[ωB97M-V//ωB97X-D3(BJ)] gas-phase dissociation GaMe2(dmae)⁺ → GaMe(dmae)⁺ + CH3, dmae: 2-dimethylaminoethoxo (remark: not checked against measurements): dissociation energy at 0 K = 0.44 eV